Computed values

Calculations on K5HCl4 [R-3m] with PET-MAD-S 1.6 (machine-learned potential) yield a shear modulus (VRH average) of 11.02 GPa, an aggregate Young's modulus Y (VRH) of 27.34 GPa, an elastic modulus C11 of 30.76 GPa, an elastic modulus C12 of 9.60 GPa, an elastic modulus C13 of 12.15 GPa and an elastic modulus C33 of 28.28 GPa.
With PBEsol, we obtain for KCuH3 [I4/mmm] (on the lattice of KAuH3) a shear modulus (VRH average) of 9.25 GPa, an aggregate Young's modulus Y (VRH) of 19.76 GPa, an elastic modulus C11 of 21.93 GPa, an elastic modulus C12 of -6.98 GPa and an elastic modulus C13 of 4.91 GPa.